Formula	Symmetry	Case	Theory	(1+/0) defect level above the top of the valence band [eV]	Donor ionization energy (1+/0) [eV]
Pt2TlSe3	P-3m1	I_Se	DD-RSH-CAM	0.61	0.31